{"compound": "AgCuNiSn", "space_group": "F4̄3m, no. 216", "system": "(110) facet, 4.4 Å thin film", "method": "DFT-PBE", "density of states within about 0.2 eV of the Fermi level [states/eV per atom]": 0.623}
{"compound": "RhNiAs", "space_group": "P4/nmm, no. 129", "method": "DFT-PBE", "density of states within about 0.2 eV of the Fermi level [states/eV per atom]": 0.158}
{"compound": "Ni3Sb", "space_group": "Pmmn", "system": "(100) surface, 4.2 Å film", "method": "DFT-PBEsol", "remark": "doubtful", "density of states within about 0.2 eV of the Fermi level [states/eV per atom]": 1.047}
{"compound": "ZrTiGe2Si2", "space_group": "C2", "system": "(100) surface, 6.6 Å film", "method": "DFT (r2SCAN)", "density of states within about 0.2 eV of the Fermi level [states/eV per atom]": 0.545}
{"compound": "Sn₂CGe", "space_group": "Pmn2₁, no. 31", "system": "(100) facet, 5.8 Å thin film", "method": "DFT-PBEsol", "density of states within about 0.2 eV of the Fermi level [states/eV per atom]": 0.644}
{"compound": "Co₃NiCu", "space_group": "Imm2, no. 44", "system": "(010) facet, 7.1 Å thin film", "method": "DFT-PBE", "density of states within about 0.2 eV of the Fermi level [states/eV per atom]": 1.158, "spin polarisation near the Fermi level [%]": -72.59, "largest spin moment on one atom [μB]": 1.862}
{"compound": "GeSi₂C₂Sn", "space_group": "P3m1, no. 156", "method": "DFT-PBE", "density of states within about 0.2 eV of the Fermi level [states/eV per atom]": 0.129}
{"compound": "AuCu3-type ScIn₃", "system": "(111) facet, 5.1 Å thin film", "method": "DFT-PBEsol", "remark": "doubtful", "density of states within about 0.2 eV of the Fermi level [states/eV per atom]": 0.978}
{"compound": "rutile-type PdF₂", "system": "(100) facet, 12.0 Å thin film", "method": "DFT-PBEsol", "density of states within about 0.2 eV of the Fermi level [states/eV per atom]": 0.728}
{"compound": "C40 VSi₂", "space_group": "P6₂22, no. 180", "system": "(0001) facet, 8.4 Å thin film", "method": "DFT (r2SCAN)", "density of states within about 0.2 eV of the Fermi level [states/eV per atom]": 0.377, "spin polarisation near the Fermi level [%]": -18.38, "largest spin moment on one atom [μB]": 1.334}
{"compound": "SrCu₄As₂", "space_group": "R3̄m, no. 166", "system": "(101̄0) facet, 4.9 Å thin film", "method": "DFT (r2SCAN)", "density of states within about 0.2 eV of the Fermi level [states/eV per atom]": 0.575}
{"compound": "PtAu₃", "space_group": "C2/m, no. 12", "system": "(010) facet, 4.3 Å thin film", "method": "DFT-PBEsol", "density of states within about 0.2 eV of the Fermi level [states/eV per atom]": 0.551}
{"compound": "CoNiGeSi", "space_group": "P2₁, no. 4", "system": "(001) facet, 9.0 Å thin film", "method": "DFT-PBE", "density of states within about 0.2 eV of the Fermi level [states/eV per atom]": 0.654}
{"compound": "B2 NiAl", "space_group": "Pm3̄m, no. 221", "system": "(110) facet, 10.1 Å thin film", "method": "DFT-PBEsol", "density of states within about 0.2 eV of the Fermi level [states/eV per atom]": 0.492}
{"compound": "rock-salt ZrN", "system": "(001) facet, 11.4 Å thin film", "method": "BLYP", "density of states within about 0.2 eV of the Fermi level [states/eV per atom]": 0.361}
{"compound": "Ti2CN", "space_group": "R-3m", "method": "DFT-PBEsol", "density of states within about 0.2 eV of the Fermi level [states/eV per atom]": 0.331, "mean Fermi velocity [10⁵ m/s]": 6.007}